Calculated properties

formula, space group, system, theory, result
(112̄0) Pb₂SSe surface, No. 166, slab thickness = 8.6 Å, DFT (LDA), ionization potential 5.0 eV
Al3PAs2, Cc, -, PET-MAD-S 1.6 (machine-learned potential), volume 22 Å³ per atom
rhombohedral Al4C3, R-3m, "Ge substituting for Al (site 1 of 2), 1 in 16", DFT-PBEsol, substitution energy 2.1 eV
(001) PdBiSb surface, No. 2, slab thickness = 19.0 Å, AM05, density of states within about 0.2 eV of the Fermi level 0.518 states/eV per atom
Sn₂SiC, No. 31, -, DFT-r2SCAN, density of states within about 0.4 eV of the Fermi level 0.328 states/eV per atom
CaPbTi2O5S, Amm2, -, SevenNet-0 (machine-learned potential), highest zone-centre vibration of the computed cell 803.4 cm⁻¹
CsTlI₂, No. 164, -, HSE06@PBE, calculated band gap 3.6 eV
(110) pyrite-type zinc diselenide surface, -, slab thickness = 4.5 Å, DFT-PBE, electron affinity 4.3 eV